First-principles data

Task: estimate the ωB97X-D3(BJ) result for the reactant adduct in the vapor-phase ligand-exchange step InF3 + BCl3 → InClF2 + BCl2F (2S+1 = 1).
Answer: B–F distance (bond formed in the reaction) 3.85 Å and MBO of the B–F bond that forms in the reaction 0.00